First-principles data

According to r2SCAN+rVV10, Ba3SiI2 in Fddd has a bulk over shear modulus of 1.79, a longitudinal sound speed of 2.97 km/s, a transverse sound speed of 1.68 km/s, a mean sound speed of 1.87 km/s, a Debye temperature of 159 K and a minimum lattice thermal conductivity of 0.29 W/(m K).